Calculations on the band of the O-H stretch of weakly hydrogen-bonded OH bonded to Si (one mode per cell) at the reacting site before the step O-SiMe3* + SiH2(NEt2)2 → O-SiH2(NEt2)* + SiMe3(NEt2) (earlier: SiMe3(NMe2) binds at O-H and loses NMe2 as HNMe2) on α-cristobalite SiO2(101) slab bearing 4.9 single silanols (≡Si-OH) per square nanometer of surface (1.6 nm² cell) with GGA-PBEsol (remark: not checked against measurements) yield an infrared intensity (per cell, field normal to the surface) of 16 km/mol.